Calculated properties

Q: What does r²SCAN give for an O atom (bonded to 2 Ga and 1 Zn; 2.81 Å from the defect) at interstitial H (charge -1; as H on metal; nearest metals Ga at 1.6 Å, Zn at 1.7 Å, Zn at 2.7 Å, Ga at 2.7 Å and Ga at 3.2 Å) in gallium zinc oxide (amorphous, 1 Ga per 1 Zn) (remark: not checked against measurements; a learned potential made the glass; usually not the lowest form at this charge; includes a lasting rearrangement of the glass; without the cell's charged background, about 0.2 eV higher per unit of positive charge; with the core hole its sign may differ)?
A: The O 1s BE shift (initial state only) vs. mean O BE of the defect-free film is -0.23 eV and the defect-induced initial-state shift in the O 1s binding energy of the same atom is -0.34 eV.

Q: What does r²SCAN give for an O atom (bonded to 2 Ga and 1 Zn; 3.93 Å from the defect) at interstitial H (charge -1; as H on metal; nearest metals Zn at 1.7 Å, Zn at 1.9 Å, Zn at 2.5 Å, Zn at 2.8 Å and Zn at 3.1 Å) in amorphous In-Ga-Zn oxide (In:Ga:Zn = 2:1:3) (remark: not checked against measurements; a learned potential made the glass; usually not the lowest form at this charge; includes a lasting rearrangement of the glass; without the cell's charged background, about 0.2 eV higher per unit of positive charge; with the core hole its sign may differ)?
A: The O 1s BE shift (initial state only) vs. mean O BE of the defect-free film is 0.34 eV and the defect-induced initial-state shift in the O 1s binding energy of the same atom is 0.01 eV.

Q: What does r²SCAN give for an O atom (bonded to 3 In; 3.80 Å from the defect) at interstitial H (charge -1; as H on metal; nearest metals In at 1.8 Å, Ga at 2.4 Å, Ga at 2.9 Å, In at 2.9 Å and Zn at 3.0 Å) in a-In–Ga–Zn–O with cation ratio In:Ga:Zn = 3:2:1 (remark: not checked against measurements; a learned potential made the glass; usually not the lowest form at this charge; without the cell's charged background, about 0.2 eV higher per unit of positive charge; with the core hole its sign may differ)?
A: The O 1s BE shift (initial state only) vs. mean O BE of the defect-free film is -0.18 eV and the defect-induced initial-state shift in the O 1s binding energy of the same atom is 0.00 eV.

Q: What does r²SCAN give for an O atom (bonded to 1 Ga and 2 Zn; 2.73 Å from the defect) at an O vacancy (charge 0; the missing O was bonded to 4 Zn; nearest metals Zn at 1.5 Å, Zn at 1.5 Å, Zn at 1.9 Å, Zn at 2.4 Å and Zn at 3.4 Å) in gallium zinc oxide (amorphous, 1 Ga per 5 Zn) (remark: not checked against measurements; a learned potential made the glass; with the core hole its sign may differ)?
A: The O 1s BE shift (initial state only) vs. mean O BE of the defect-free film is -0.18 eV and the defect-induced initial-state shift in the O 1s binding energy of the same atom is 0.15 eV.

Task: estimate the r²SCAN result for an O atom (bonded to 4 In; 3.38 Å from the defect) at an O vacancy (charge +2; the missing O was bonded to 2 In and 1 Ga; nearest metals In at 1.4 Å, In at 2.5 Å, Zn at 2.9 Å, Ga at 3.0 Å and Zn at 3.3 Å) in a-In–Ga–Zn–O with cation ratio In:Ga:Zn = 5:1:3 (remark: not checked against measurements; a learned potential made the glass; includes a lasting rearrangement of the glass; without the cell's charged background, about 0.2 eV higher per unit of positive charge; with the core hole its sign may differ).
Answer: O 1s BE shift (initial state only) vs. mean O BE of the defect-free film 0.52 eV and defect-induced initial-state shift in the O 1s binding energy of the same atom 0.22 eV

Q: What does r²SCAN give for an O atom (bonded to 1 In, 1 Ga and 1 Zn; 3.48 Å from the defect) at an O vacancy holding one H (charge -1; as H on metal; the missing O was bonded to 3 Ga; nearest metals Ga at 1.6 Å, Ga at 1.7 Å, Ga at 2.1 Å, Ga at 3.4 Å and Ga at 3.5 Å) in a-In–Ga–Zn–O with cation ratio In:Ga:Zn = 1:4:1 (remark: not checked against measurements; a learned potential made the glass; metals trap two of the electrons, and in HSE06 such forms are almost never as stable as charge +1; without the cell's charged background, about 0.2 eV higher per unit of positive charge; with the core hole its sign may differ)?
A: The O 1s BE shift (initial state only) vs. mean O BE of the defect-free film is -0.27 eV and the defect-induced initial-state shift in the O 1s binding energy of the same atom is 0.00 eV.

Task: estimate the r²SCAN result for an O atom (bonded to 3 In; 2.99 Å from the defect) at an O vacancy (charge 0; the missing O was bonded to 2 In and 1 Ga; nearest metals In at 1.6 Å, Ga at 1.6 Å, In at 2.3 Å, In at 3.2 Å and Ga at 3.5 Å) in indium gallium oxide (amorphous, 3 In per 1 Ga) (remark: not checked against measurements; a learned potential made the glass; with the core hole its sign may differ).
Answer: O 1s BE shift (initial state only) vs. mean O BE of the defect-free film -0.04 eV and defect-induced initial-state shift in the O 1s binding energy of the same atom 0.23 eV

Task: estimate the r²SCAN result for an O atom (neighbours Ga at 1.88 Å (which has 5 O), In at 2.16 Å (5 O), In at 2.20 Å (5 O), Ga at 2.20 Å (5 O); 1.39 Å from the defect) at an O vacancy (charge 0; the missing O was bonded to 2 In and 2 Ga; nearest metals In at 1.8 Å, Ga at 2.1 Å, Ga at 2.1 Å, In at 2.6 Å and Ga at 3.3 Å) in amorphous In-Ga oxide (In:Ga = 1:2) (remark: not checked against measurements; a learned potential made the glass; with the core hole its sign may differ).
Answer: O 1s BE shift (initial state only) vs. mean O BE of the defect-free film 0.69 eV and defect-induced initial-state shift in the O 1s binding energy of the same atom 1.26 eV

Task: estimate the r²SCAN result for an O atom (bonded to 3 Ga; 3.58 Å from the defect) at an O vacancy (charge +2; the missing O was bonded to 3 Ga; nearest metals Ga at 2.4 Å, Ga at 2.7 Å, Ga at 2.8 Å, Ga at 3.0 Å and Ga at 3.0 Å) in amorphous Ga2O3 (remark: not checked against measurements; a learned potential made the glass; without the cell's charged background, about 0.2 eV higher per unit of positive charge; with the core hole its sign may differ).
Answer: O 1s BE shift (initial state only) vs. mean O BE of the defect-free film 0.56 eV and defect-induced initial-state shift in the O 1s binding energy of the same atom -0.13 eV

Q: What does r²SCAN give for an O atom (bonded to 1 In and 2 Zn; 3.02 Å from the defect) at interstitial H (charge -1; as H on metal; nearest metals In at 1.8 Å, In at 2.1 Å, In at 2.4 Å, Zn at 3.0 Å and Zn at 3.1 Å) in indium zinc oxide (amorphous, 2 In per 1 Zn) (remark: not checked against measurements; a learned potential made the glass; usually not the lowest form at this charge; without the cell's charged background, about 0.2 eV higher per unit of positive charge; with the core hole its sign may differ)?
A: The O 1s BE shift (initial state only) vs. mean O BE of the defect-free film is -0.18 eV and the defect-induced initial-state shift in the O 1s binding energy of the same atom is 0.01 eV.

Task: estimate the r²SCAN result for an O atom (bonded to 2 Ga and 1 Zn; to 1 In and 2 Ga without the defect; 3.48 Å from the defect) at interstitial H (charge -1; as a hydroxyl; nearest metals Zn at 2.5 Å, In at 2.5 Å, Zn at 2.5 Å, In at 2.6 Å and Zn at 2.6 Å) in a-InGaZnO4 (cooling rate 3 K/ps) (remark: not checked against measurements; a learned potential made the glass; it may ionize in a larger cell; metals trap two of the electrons, and in HSE06 such forms are almost never as stable as charge +1; includes a lasting rearrangement of the glass; without the cell's charged background, about 0.2 eV higher per unit of positive charge; with the core hole its sign may differ).
Answer: O 1s BE shift (initial state only) vs. mean O BE of the defect-free film -0.14 eV and defect-induced initial-state shift in the O 1s binding energy of the same atom -0.61 eV

Task: estimate the r²SCAN result for an O atom (bonded to 3 In; 2.70 Å from the defect) at interstitial H (charge -1; as a hydroxyl; nearest metals In at 2.6 Å, In at 2.8 Å, In at 2.8 Å, In at 2.8 Å and Ga at 2.8 Å) in indium gallium oxide (amorphous, 2 In per 1 Ga) (remark: not checked against measurements; a learned potential made the glass; metals trap two of the electrons, and in HSE06 such forms are almost never as stable as charge +1; includes a lasting rearrangement of the glass; without the cell's charged background, about 0.2 eV higher per unit of positive charge; with the core hole its sign may differ).
Answer: O 1s BE shift (initial state only) vs. mean O BE of the defect-free film -0.61 eV and defect-induced initial-state shift in the O 1s binding energy of the same atom -0.23 eV

Task: estimate the r²SCAN result for an O atom (bonded to 4 Zn; 3.91 Å from the defect) at an O vacancy with one H 3.9 Å away (charge -1; as H on metal; the missing O was bonded to 1 In and 3 Zn; the metals nearest to the vacant site are In at 1.7 Å, Zn at 1.8 Å, In at 2.4 Å, In at 2.5 Å and Zn at 3.2 Å) in indium zinc oxide (amorphous, 1 In per 2 Zn) (remark: not checked against measurements; a learned potential made the glass; it may ionize in a larger cell; metals trap two of the electrons, and in HSE06 such forms are almost never as stable as charge +1; includes a lasting rearrangement of the glass; without the cell's charged background, about 0.2 eV higher per unit of positive charge; with the core hole its sign may differ).
Answer: O 1s BE shift (initial state only) vs. mean O BE of the defect-free film 0.43 eV and defect-induced initial-state shift in the O 1s binding energy of the same atom 0.04 eV

Q: What does r²SCAN give for an O atom (bonded to 2 In and 1 Ga; 2.95 Å from the defect) at an O vacancy (charge +2; the missing O was bonded to 3 In and 1 Ga; nearest metals In at 2.3 Å, Ga at 2.4 Å, In at 2.6 Å, In at 2.8 Å and In at 3.8 Å) in amorphous In-Ga oxide (In:Ga = 1:1) (remark: not checked against measurements; a learned potential made the glass; without the cell's charged background, about 0.2 eV higher per unit of positive charge; with the core hole its sign may differ)?
A: The O 1s BE shift (initial state only) vs. mean O BE of the defect-free film is 0.42 eV and the defect-induced initial-state shift in the O 1s binding energy of the same atom is 0.28 eV.

Q: What does r²SCAN give for an O atom (bonded to 3 In; 3.75 Å from the defect) at an O vacancy (charge +2; the missing O was bonded to 4 In; nearest metals In at 2.1 Å, In at 2.1 Å, In at 2.6 Å, In at 3.0 Å and In at 3.5 Å) in non-crystalline In2O3 (remark: not checked against measurements; a learned potential made the glass; without the cell's charged background, about 0.2 eV higher per unit of positive charge; with the core hole its sign may differ)?
A: The O 1s BE shift (initial state only) vs. mean O BE of the defect-free film is 0.14 eV and the defect-induced initial-state shift in the O 1s binding energy of the same atom is 0.24 eV.

Task: estimate the r²SCAN result for an O atom (bonded to 2 Ga and 1 Zn; 3.02 Å from the defect) at an O vacancy with one H 3.4 Å away (charge +1; as H on metal; the missing O was bonded to 2 Ga and 1 Zn; the metals nearest to the vacant site are Ga at 1.7 Å, Ga at 2.0 Å, Zn at 2.1 Å, Ga at 3.3 Å and Zn at 3.4 Å) in gallium zinc oxide (amorphous, 2 Ga per 1 Zn) (remark: not checked against measurements; a learned potential made the glass; without the cell's charged background, about 0.2 eV higher per unit of positive charge; with the core hole its sign may differ).
Answer: O 1s BE shift (initial state only) vs. mean O BE of the defect-free film 0.02 eV and defect-induced initial-state shift in the O 1s binding energy of the same atom 0.29 eV

Task: estimate the r²SCAN result for an O atom (bonded to 2 In and 2 Ga; 3.94 Å from the defect) at an O vacancy (charge +2; the missing O was bonded to 3 Ga; nearest metals Ga at 2.1 Å, Ga at 2.3 Å, Ga at 2.7 Å, Ga at 2.7 Å and Ga at 3.8 Å) in indium gallium oxide (amorphous, 1 In per 5 Ga) (remark: not checked against measurements; a learned potential made the glass; without the cell's charged background, about 0.2 eV higher per unit of positive charge; with the core hole its sign may differ).
Answer: O 1s BE shift (initial state only) vs. mean O BE of the defect-free film -0.01 eV and defect-induced initial-state shift in the O 1s binding energy of the same atom 0.59 eV

Task: estimate the r²SCAN result for an O atom (bonded to 2 Ga and 1 Zn; 3.09 Å from the defect) at interstitial H (charge -1; as a hydroxyl; nearest metals Zn at 2.5 Å, Zn at 2.5 Å, Ga at 2.6 Å, Ga at 2.6 Å and Ga at 2.9 Å) in amorphous In-Ga-Zn oxide (In:Ga:Zn = 1:2:1) (remark: not checked against measurements; a learned potential made the glass; metals trap two of the electrons, and in HSE06 such forms are almost never as stable as charge +1; includes a lasting rearrangement of the glass; without the cell's charged background, about 0.2 eV higher per unit of positive charge; with the core hole its sign may differ).
Answer: O 1s BE shift (initial state only) vs. mean O BE of the defect-free film 0.06 eV and defect-induced initial-state shift in the O 1s binding energy of the same atom -0.14 eV

Q: What does r²SCAN give for an O atom (bonded to 2 Ga and 1 Zn; 2.90 Å from the defect) at an O vacancy holding one H (charge +1; as H on metal; the missing O was bonded to 2 Ga and 1 Zn; nearest metals Ga at 1.8 Å, Ga at 1.8 Å, Zn at 2.6 Å, Zn at 3.2 Å and Ga at 3.4 Å) in amorphous In-Ga-Zn oxide (In:Ga:Zn = 1:3:6) (remark: not checked against measurements; a learned potential made the glass; without the cell's charged background, about 0.2 eV higher per unit of positive charge; with the core hole its sign may differ)?
A: The O 1s BE shift (initial state only) vs. mean O BE of the defect-free film is 0.01 eV and the defect-induced initial-state shift in the O 1s binding energy of the same atom is 0.08 eV.

Task: estimate the r²SCAN result for an O atom (bonded to 1 In and 3 Zn; 3.30 Å from the defect) at an O vacancy (charge +2; the missing O was bonded to 2 In and 2 Zn; nearest metals Zn at 2.1 Å, Zn at 2.2 Å, In at 2.3 Å, In at 2.8 Å and In at 3.3 Å) in indium zinc oxide (amorphous, 1 In per 1 Zn) (remark: not checked against measurements; a learned potential made the glass; without the cell's charged background, about 0.2 eV higher per unit of positive charge; with the core hole its sign may differ).
Answer: O 1s BE shift (initial state only) vs. mean O BE of the defect-free film 0.33 eV and defect-induced initial-state shift in the O 1s binding energy of the same atom 0.26 eV

Task: estimate the r²SCAN result for an O atom (neighbours Ga at 1.86 Å (which has 5 O), Ga at 1.87 Å (4 O), Ga at 1.93 Å (5 O)) in a-In–Ga–Zn–O with cation ratio In:Ga:Zn = 2:3:1 (defect-free quenched configuration #4) (remark: not checked against measurements; a learned potential made the glass).
Answer: O 1s BE shift (initial state only) vs. mean O BE of the defect-free film 0.62 eV

Task: estimate the r²SCAN result for an O atom (bonded to 2 In and 1 Ga; 3.52 Å from the defect) at interstitial H (charge +1; as a hydroxyl; nearest metals Zn at 2.2 Å, In at 2.4 Å, In at 2.6 Å, Ga at 2.6 Å and In at 2.9 Å) in a-In–Ga–Zn–O with cation ratio In:Ga:Zn = 3:1:1 (remark: not checked against measurements; a learned potential made the glass; without the cell's charged background, about 0.2 eV higher per unit of positive charge; with the core hole its sign may differ).
Answer: O 1s BE shift (initial state only) vs. mean O BE of the defect-free film 0.14 eV and defect-induced initial-state shift in the O 1s binding energy of the same atom 0.32 eV

Task: estimate the r²SCAN result for an O atom (bonded to 2 In, 1 Ga and 1 Zn; 2.71 Å from the defect) at an O vacancy holding one H (charge -1; as H on metal; the missing O was bonded to 1 In and 2 Ga; nearest metals Ga at 1.9 Å, Ga at 2.0 Å, In at 2.3 Å, In at 3.0 Å and Zn at 3.5 Å) in a-In–Ga–Zn–O with cation ratio In:Ga:Zn = 2:1:1 (remark: not checked against measurements; a learned potential made the glass; it may ionize in a larger cell; metals trap two of the electrons, and in HSE06 such forms are almost never as stable as charge +1; without the cell's charged background, about 0.2 eV higher per unit of positive charge; with the core hole its sign may differ).
Answer: O 1s BE shift (initial state only) vs. mean O BE of the defect-free film 0.45 eV and defect-induced initial-state shift in the O 1s binding energy of the same atom -0.05 eV

Task: estimate the r²SCAN result for an O atom (bonded to 3 Ga; 3.01 Å from the defect) at an O vacancy holding one H (charge +1; as H on metal; the missing O was bonded to 3 Ga; nearest metals Ga at 1.8 Å, Ga at 2.3 Å, Ga at 3.1 Å, Zn at 3.1 Å and Ga at 3.5 Å) in amorphous Ga-Zn oxide (Ga:Zn = 5:1) (remark: not checked against measurements; a learned potential made the glass; without the cell's charged background, about 0.2 eV higher per unit of positive charge; with the core hole its sign may differ).
Answer: O 1s BE shift (initial state only) vs. mean O BE of the defect-free film 0.60 eV and defect-induced initial-state shift in the O 1s binding energy of the same atom 0.20 eV